Computed values

[HSE06 on r2SCAN geometries] amorphous Ga-Zn oxide (Ga:Zn = 2:1), O atom (bonded to 2 Ga and 1 Zn; 3.68 Å from the defect) at an O vacancy (charge +2; the missing O was bonded to 3 Ga; nearest metals Ga at 2.2 Å, Ga at 2.2 Å, Ga at 2.8 Å, Ga at 3.3 Å and Zn at 3.4 Å) (remark: such values missed their lab check; a learned potential made the glass; includes a lasting rearrangement of the glass): ¹⁷O QCC (C_Q) = 5.71 MHz
[HSE06 on r2SCAN geometries] low-density amorphous InGaZnO4 (5.24 g/cm³), O atom (bonded to 2 Ga and 1 Zn at 1.84 to 2.06 Å), melt-quench model no. 8, without defects (remark: such values missed their lab check; a learned potential made the glass): ¹⁷O QCC (C_Q) = 6.00 MHz